DFT results

compound & space group & method & remark & ΔE$_f$ [eV atom⁻¹] \\
\hline
Cd6SSe4Te & C2 & LDA & doubtful: it includes the strain energy of another functional's geometry & -0.51 \\
monoclinic Sr$_2$PdTeO$_6$ & C2/m & optB86b-vdW & doubtful: it includes the strain energy of another functional's geometry & -1.99 \\